| Compound | Space group | Functional | Calculated electronic band gap [eV] |
|---|---|---|---|
| AsSe₂ | C2 | HSE06 hybrid DFT | 1.04 |
| HgK₂SnTe₄ | I4̄2m | HSE06 hybrid DFT | 1.11 |